With optB88-vdW, we obtain for intermetallic Y2GaAl [No. 123] a volume of 23.1 A^3/atom.
With GGA-PBEsol, we obtain for intermetallic TiCu2 [No. 191] a volume of 12.8 A^3/atom.
With r²SCAN, we obtain for the lanthanum yttrium oxide La3YO6 [No. 156] a volume of 15.7 A^3/atom.
Calculations on AgCuHgSnTe4 [I-4] (at 2 GPa) with GGA-PBEsol yield a volume of 29.9 A^3/atom.